Computed values

According to vdW-DF3-opt2, Cs2NaP (space group P63/mmc) has a second-order elastic constant C13 of 10.10 GPa, a second-order elastic constant C33 of 9.39 GPa, a second-order elastic constant C44 of 11.19 GPa, a νH of 0.254, a longitudinal wave velocity of the polycrystalline aggregate of 2.448 km s⁻¹ and a transverse elastic wave velocity in the polycrystal of 1.407 km s⁻¹.
According to HISS+SOC, Ga₅AlCu₂La₂ (space group Amm2, orthorhombic) (+1.2% uniaxial strain parallel to [001]) has a calculated bandgap of 0.0 eV.
At the PET-OMAD-S (machine-learned potential) level, TiVCSi (space group P-3m1) shows a Hill shear modulus of 125.3 GPa, a Young's modulus E in the Hill approximation of 305.6 GPa, a second-order elastic constant C11 of 307.9 GPa, a second-order elastic constant C12 of 102.1 GPa, a second-order elastic constant C13 of 120.4 GPa and a second-order elastic constant C33 of 335.9 GPa.
At the PBEsol level, PtCo₂ (space group P3̄m1, trigonal) (biaxial ε∥ = +2%, (0001) plane) (remark: doubtful) shows a magneto-crystalline anisotropy energy per atom (positive values indicate an easy axis) of 0.024 meV atom⁻¹ and a magnetocrystalline anisotropy constant K (K > 0 for an easy axis) of 0.300 MJ/m³.
At the HISS level, WO₃ (space group P6/mmm, hexagonal) shows a lowest optical-branch frequency at the BZ center (negative for an imaginary mode) of -354.0 cm-1.
According to r2SCAN+rVV10, Sn₂NbSe₂Te₄ (space group P3m1, trigonal) has a ρ of 6.544 g/cm3, a mean nearest-neighbor separation of 2.896 Å, an a-axis length of 3.640 Å, a cell length c of 22.09 Å and a mean Sn-site bond distance (CN = 6) of 3.025 Å.
According to PET-MAD-S 1.6 (machine-learned potential), ZnPbSSe (space group R3̄m, rhombohedral) has a Hill shear modulus of 22.42 GPa, a Young's modulus E in the Hill approximation of 60.41 GPa, a second-order elastic constant C11 of 86.26 GPa, a second-order elastic constant C12 of 55.75 GPa, a second-order elastic constant C13 of 48.18 GPa and a second-order elastic constant C33 of 119.3 GPa.
According to rSCAN, InPd₃Mg₄ (space group P4/mmm, tetragonal) has a density of states within about 0.2 eV of the Fermi energy of 0.320 states/eV per atom.
According to PBEsol, Ga₂Ca₃O₆ (space group I4/mmm, tetragonal) has a bulk modulus B0 of 135 GPa.
At the HSE06+D3(BJ) level, C₁₂H₁₂CrO₆ (space group R3, rhombohedral) (at 0.5 gigapascals) shows a lowest optical-branch frequency at the BZ center (negative for an imaginary mode) of 71.88 cm-1.
At the PBEsol level, ZnCd₅Se₃Te₃ (space group P3m1, trigonal) shows a V/N of 30 Å3/atom.
At the PET-OMat-S (machine-learned potential) level, Ga₂Mn₂Y₂Si (space group C2/m, monoclinic) shows a V/N of 19 Å3/atom.
According to PBEsol, VHf₄C₂N₃ (space group I4mm, tetragonal) has an E_form of -1.4 eV atom⁻¹.
At the r2SCAN level, PNbO₄ (space group C2/c, monoclinic) shows a calculated bandgap of 2.4 eV.
At the SevenNet-0 (machine-learned potential) level, Ga₄Pt₂CoCa (space group R3̄m, rhombohedral) (remark: without LO-TO splitting) shows a highest-frequency Γ mode without LO–TO splitting of 176 cm-1.
According to PBEsol, ordered PbS₀.₇₅Te₀.₂₅ (space group C2/m, monoclinic) (remark: doubtful) has a CBM effective mass of 0.12 m_e.
At the PBEsol level, CdAg₂GeTe₄ (space group I4̄2m, tetragonal) (-1.5% uniaxial strain parallel to [100]) shows an energy relative to the unstrained structure of 0.503 meV atom⁻¹ and a stress along the uniaxial loading direction (positive for tension) of -0.347 GPa.
At the PBEsol+SOC level, KFeO3 (space group Pm-3m) (spins parallel) shows a density of states within about 0.4 eV of the Fermi energy of 0.440 states/eV per atom, a largest local spin magnetic moment μ_spin of 2.506 Bohr magnetons and a maximum magnitude of the site-projected orbital moment of 0.005 Bohr magnetons.
According to r2SCAN, Ni₃Co₂Hf₃ (space group P6̄2m, hexagonal) has a density of states within about 0.2 eV of the Fermi energy of 0.668 states/eV per atom.
At the PET-OMat-S (machine-learned potential) level, BiFeCu (space group P4/nmm, tetragonal) shows a bulk modulus B0 of 70 GPa.
According to LDA, AsSeCl (space group P2₁/m, monoclinic) (remark: without LO-TO splitting) has a highest-frequency Γ mode without LO–TO splitting of 276 cm-1.
At the PBEsol level, MgHg3S2Se2 (space group R3m) shows an E_form of -0.4 eV atom⁻¹.
According to PBEsol, Co4NiCu3 (space group R-3m) (+1% biaxial strain in the (10-10) plane, other dimensions held) has a density of states within about 0.2 eV of the Fermi energy of 1.086 states/eV per atom, a spin polarization P close to the Fermi level of -72.25 %, a largest local spin magnetic moment μ_spin of 1.627 Bohr magnetons and a mean in-plane stress (negative in compression) of 4.491 GPa.
According to PET-MAD-S 1.6 (machine-learned potential), Ru₅Co₄ (space group I4/mmm, tetragonal) (-1% uniaxial strain parallel to [110]) has an energy relative to the unstrained structure of 1.129 meV atom⁻¹ and a stress along the uniaxial loading direction (positive for tension) of -2.962 GPa.
According to r2SCAN+D3(BJ), Hf2VS2Se4 (space group Cm) has a density of states within about 0.2 eV of the Fermi energy of 0.354 states/eV per atom, a spin polarization P close to the Fermi level of 67.32 % and a largest local spin magnetic moment μ_spin of 1.423 Bohr magnetons.
According to HSE06, YNiGe2 (space group Cmcm) has a density of states within about 0.2 eV of the Fermi energy of 0.309 states/eV per atom.
According to PBEsol, Al₂In₃As₂Sb₃ (space group Cm, monoclinic) (biaxial ε∥ = -2%, (001) plane) (remark: doubtful: the gap is so narrow that the bands may be crossed or inverted) has a calculated Eg (direct) of 0.096 eV.
At the PBEsol level, La3CuSiS7 (space group P63) shows a CBM effective mass of 0.80 m_e.
At the OFR2 level, Ta₂TiHfSe₂Te₆ (space group P1, triclinic) shows a density of states within about 0.4 eV of the Fermi energy of 0.543 states/eV per atom.
According to MACE-MPA-0 (machine-learned potential), NaReO4 (space group I41/amd) (remark: without LO-TO splitting) has a highest-frequency Γ mode without LO–TO splitting of 971 cm-1.
According to rev-vdW-DF2, CdMg₂GeS₄ (space group Cm, monoclinic) (biaxial ε∥ = +3%, (001) plane) has a V/N of 20 Å3/atom.
According to GW (G0W0@PBEsol), AgH4C2N3Te2 (space group P21/c) has a calculated bandgap of 3.5 eV.